Computed values

| Compound | Space group | Functional | Computed VBM–CBM gap [eV] |
|---|---|---|---|
| cubic Ra2AlNbO6 | Fm-3m | r2SCANh | 4.30 |
| hexagonal YMgAg | P-62m | PBE | 0.00 |
| hexagonal V3O7 | P63/m | r2SCAN+U | 0.00 |
| hexagonal ReTc3 | P63/mmc | r2SCAN | 0.00 |